trigonal B3PAsSb (P3m1) by DFT-HSE06 -> cell volume per atom 14.3 Å3/atom
Heusler HfPd2Sn, +1.6% equibiaxial strain in (001) by BEEF-vdW -> cell volume per atom 18.2 Å3/atom